the intermediate in the aqueous cleavage of the Ga-O bond of Ga(OH)F(H2O)-OGa(OH)2(H2O) (a cluster model of Ga2O3) by H2O2 (keeping its O-O bond), 3 further explicit waters, etchant at 1 mol/L, a path on which the metal first binds the new group; at this point: with the bond whole and a new group other than water on the metal | ωB97M-V/SMD//B3LYP-D4 | Wiberg bond order (WBO) of the gallium–oxygen bond to the leaving group: 0.48 | IAO charge on the central Ga atom: 1.39 e | partial charge on the leaving oxygen from intrinsic atomic orbital analysis: -0.81 e
the second intermediate in the aqueous cleavage of the Ga-O bond of Ga(OH)2(H2O)-OGa(OH)2(H2O) (a cluster model of Ga2O3) by HF2⁻, 3 further explicit waters, etchant at 1 mol/L, a path on which the metal first binds the new group; at this point: with the bond whole and a new group other than water on the metal | ωB97M-V/SMD//B3LYP-D4 | Wiberg bond order (WBO) of the gallium–oxygen bond to the leaving group: 0.48 | IAO charge on the central Ga atom: 1.39 e | partial charge on the leaving oxygen from intrinsic atomic orbital analysis: -0.83 e
the third transition state in the aqueous cleavage of the Ga-O bond of Ga(OH)2(H2O)-OSn(OH)3 (a cluster model of an oxide of In, Ga, Zn or Sn, such as IGZO or ITO) by oxalic acid, 3 further explicit waters, etchant at 1 mol/L, a path on which the metal first binds the new group; at this point: Ga-O breaks | ωB97M-V/SMD//B3LYP-D4 | Wiberg bond order (WBO) of the gallium–oxygen bond to the leaving group: 0.14 | IAO charge on the central Ga atom: 1.34 e | partial charge on the leaving oxygen from intrinsic atomic orbital analysis: -0.86 e
second transition state in the aqueous cleavage of the Ga-O bond of Ga(OH)2(H2O)-OZn(OH)(H2O)2 (a cluster model of an oxide of In, Ga, Zn or Sn, such as IGZO or ITO) by HF with H3O⁺, 3 further explicit waters, etchant at 1 mol/L, its parts already together, a path on which the metal first binds the new group; at this point: Ga-O breaks and H transfer | ωB97M-V/SMD//B3LYP-D4 | Wiberg bond order (WBO) of the gallium–oxygen bond to the leaving group: 0.17 | IAO charge on the central Ga atom: 1.42 e | partial charge on the leaving oxygen from intrinsic atomic orbital analysis: -0.99 e
second TS of F⁻-induced Ga–O bond scission in aqueous Ga(OH)2(H2O)-OGa(OH)2(H2O) (a molecular model of Ga2O3), 3 further explicit waters, etchant at 1 mol/L, a path on which the metal first binds the new group; at this point: Ga-O breaks | ωB97M-V/SMD//B3LYP-D4 | Wiberg bond order (WBO) of the gallium–oxygen bond to the leaving group: 0.12 | IAO charge on the central Ga atom: 1.36 e | partial charge on the leaving oxygen from intrinsic atomic orbital analysis: -0.89 e
Ga(OH)2(H2O)-OZn(OH)(H2O)2 (solvent: water), before any attack on the bond shown by the dash, its lowest tautomer has a proton moved | ωB97M-V/SMD//B3LYP-D4 | Wiberg bond order (WBO) of the gallium–oxygen bond to the leaving group: 0.54 | IAO charge on the central Ga atom: 1.37 e | partial charge on the leaving oxygen from intrinsic atomic orbital analysis: -0.97 e | HOMO energy level (E_HOMO): -10.347 eV | lowest unoccupied molecular orbital (LUMO) energy (state may be diffuse): 0.293 eV
the second intermediate in the aqueous cleavage of the Ga-O bond of Ga(OH)2(H2O)-OIn(OH)2(H2O) (a cluster model of an oxide of In, Ga, Zn or Sn, such as IGZO or ITO) by oxalic acid, 3 further explicit waters, etchant at 1 mol/L, a path on which the metal first binds the new group; at this point: with the bond whole and a new group other than water on the metal | ωB97M-V/SMD//B3LYP-D4 | Wiberg bond order (WBO) of the gallium–oxygen bond to the leaving group: 0.28 | IAO charge on the central Ga atom: 1.35 e | partial charge on the leaving oxygen from intrinsic atomic orbital analysis: -0.66 e
second transition state in the aqueous cleavage of the Ga-O bond of [Ga(OH)3-OSi(OH)3]⁻ (a cluster model of a silicate of Ga) by HF2⁻, 3 further explicit waters, etchant at 1 mol/L, a path on which the metal first binds the new group; at this point: Ga-F forms | ωB97M-V/SMD//B3LYP-D4 (remark: continuum solvation is poor at so high a charge) | Wiberg bond order (WBO) of the gallium–oxygen bond to the leaving group: 0.58 | IAO charge on the central Ga atom: 1.34 e | partial charge on the leaving oxygen from intrinsic atomic orbital analysis: -1.02 e | Ga-F WBO (bond being formed): 0.09
second intermediate in the aqueous cleavage of the Ga-O bond of Ga(OH)2(H2O)-OGa(OH)2(H2O) (a cluster model of Ga2O3) by HF2⁻ with NH4⁺, 3 further explicit waters, etchant at 1 mol/L, its parts already together, a path on which the metal first binds the new group; at this point: with the bond whole and a new group other than water on the metal | ωB97M-V/SMD//B3LYP-D4 | Wiberg bond order (WBO) of the gallium–oxygen bond to the leaving group: 0.49 | IAO charge on the central Ga atom: 1.39 e | partial charge on the leaving oxygen from intrinsic atomic orbital analysis: -0.84 e
intermediate in the aqueous cleavage of the Ga-O bond of Ga(OH)2(H2O)-OZn(OH)(H2O)2 (a cluster model of an oxide of In, Ga, Zn or Sn, such as IGZO or ITO) by HF, 3 further explicit waters, etchant at 1 mol/L, a path on which the metal first binds the new group; at this point: with the bond whole and a new group other than water on the metal | ωB97M-V/SMD//B3LYP-D4 | Wiberg bond order (WBO) of the gallium–oxygen bond to the leaving group: 0.58 | IAO charge on the central Ga atom: 1.42 e | partial charge on the leaving oxygen from intrinsic atomic orbital analysis: -0.96 e | WBI(Ga–F, new bond): 0.57
the first intermediate in the aqueous cleavage of the Ga-O bond of GaF2(H2O)-OGa(OH)2(H2O) (a cluster model of Ga2O3) by H3PO4, 3 further explicit waters, etchant at 1 mol/L, a path on which the metal first binds the new group; at this point: with the bond whole and a new group other than water on the metal | ωB97M-V/SMD//B3LYP-D4 | Wiberg bond order (WBO) of the gallium–oxygen bond to the leaving group: 0.44 | IAO charge on the central Ga atom: 1.38 e | partial charge on the leaving oxygen from intrinsic atomic orbital analysis: -0.81 e
second intermediate in the aqueous cleavage of the Ga-O bond of [Ga(OH)3-OSi(OH)3]⁻ (a cluster model of a silicate of Ga) by HF, 3 further explicit waters, etchant at 1 mol/L, a path on which the metal first binds the new group; at this point: with the bond whole and a new group other than water on the metal | ωB97M-V/SMD//B3LYP-D4 | Wiberg bond order (WBO) of the gallium–oxygen bond to the leaving group: 0.23 | IAO charge on the central Ga atom: 1.34 e | partial charge on the leaving oxygen from intrinsic atomic orbital analysis: -0.86 e | WBI(Ga–F, new bond): 0.49
the second transition state in the aqueous cleavage of the Ga-O bond of Ga(OH)2(H2O)-OZn(OH)(H2O)2 (a cluster model of an oxide of In, Ga, Zn or Sn, such as IGZO or ITO) by H3PO4, 3 further explicit waters, etchant at 1 mol/L, a path on which the metal first binds the new group; at this point: Ga-O breaks | ωB97M-V/SMD//B3LYP-D4 | Wiberg bond order (WBO) of the gallium–oxygen bond to the leaving group: 0.09 | IAO charge on the central Ga atom: 1.35 e | partial charge on the leaving oxygen from intrinsic atomic orbital analysis: -1.05 e
intermediate (IM) on the aqueous-phase pathway for Ga–O bond breaking by H2SO4 in the Ga(OH)2(H2O)-OGa(OH)2(H2O) cluster model of Ga2O3, 3 further explicit waters, etchant at 1 mol/L, its parts already together, a path on which the metal first binds the new group; at this point: with the bond whole and a new group other than water on the metal | ωB97M-V/SMD//B3LYP-D4 | Wiberg bond order (WBO) of the gallium–oxygen bond to the leaving group: 0.49 | IAO charge on the central Ga atom: 1.35 e | partial charge on the leaving oxygen from intrinsic atomic orbital analysis: -0.81 e
first intermediate in the aqueous cleavage of the Ga-O bond of [Ga(OH)3-OSi(OH)3]⁻ (a cluster model of a silicate of Ga) by H3PO4, 3 further explicit waters, etchant at 1 mol/L, a path on which the metal first binds the new group; at this point: with the bond whole and a new group other than water on the metal | ωB97M-V/SMD//B3LYP-D4 | Wiberg bond order (WBO) of the gallium–oxygen bond to the leaving group: 0.57 | IAO charge on the central Ga atom: 1.36 e | partial charge on the leaving oxygen from intrinsic atomic orbital analysis: -1.01 e
aqueous Ga(OH)F(H2O)-OGa(OH)2(H2O), before any attack on the bond shown by the dash, its lowest tautomer has a proton moved | ωB97M-V/SMD//B3LYP-D4 | Wiberg bond order (WBO) of the gallium–oxygen bond to the leaving group: 0.47 | IAO charge on the central Ga atom: 1.46 e | partial charge on the leaving oxygen from intrinsic atomic orbital analysis: -0.82 e | HOMO energy level (E_HOMO): -11.099 eV | lowest unoccupied molecular orbital (LUMO) energy (state may be diffuse): 0.247 eV